Computed values

formula  space group  functional  result
Al2Ni5Zr  I4/mmm, no. 139  r2SCAN meta-GGA  average Bader volume of Zr 12.3 Å^3; average Bader volume of Ni 15.0 Å^3; average Bader volume of Al 5.5 Å^3
EuPb2I6  R-3m, no. 166  r²SCAN+rVV10  hydrostatic pressure coefficient of the energy gap 102 meV/GPa; calculated volume deformation potential of the band gap a_V -1.38 eV; calculated hydrostatic deformation potential of the lowest direct gap (dE/d ln V) -1.38 eV; logarithmic volume derivative of the magnetic moment -0.01; hydrostatic bulk modulus 13.6 GPa
Sc8Si3Te4Se  R-3m, no. 166  r2SCAN meta-GGA  interband imaginary permittivity ε″ at 3 eV 9.6; interband imaginary permittivity ε″ at 5 eV 7.5
IrTe7Br7  P-1, no. 2  r²SCAN+rVV10  E_hull 4 meV/atom; cohesive energy 2.71 eV atom⁻¹; crystallographic density D_x 5.83 g cm⁻³; SOC-corrected formation energy -0.330 eV atom⁻¹